Formula, Case, Theory, Remark, Result
Si vacancy near the heterointerface of Si0.5Ge0.5 coherently grown on Si(001), "4.8 Å into the Si from interface 1, at a site bonded to 4 Si", HSE06, one site in one model; one charge is only metastable; a nearby site is lower; a lower state of another sort isn't counted; this method missed its lab check, vertical level above valence band of Si0.5Ge0.5 (charge +2 to +1) -0.30 eV; relaxation energy after the vertical transition (charge +2 to +1) 0.08 eV; mass-weighted displacement ΔQ between the charge states (+2/+1) 2.3 amu^½ Å
H interstitial near the interface of SiO2 and Si0.5Ge0.5(001) strained to Si, "0.4 Å into the amorphous SiO2 from interface 2, bonded to 1 Si at charge +1, bonded to 1 Si at charge -1", HSE06, one site in one model; includes a wider rearrangement of the stack; its rebonding leaves an atom further out short of a bond; its depth differs with its charge; this method missed its lab check; includes rebonding, vertical level above valence band of Si0.5Ge0.5 (charge 0 to +1) -0.13 eV; relaxation energy after the vertical transition (charge 0 to +1) 0.42 eV; mass-weighted displacement ΔQ between the charge states (+1/0) 12.2 amu^½ Å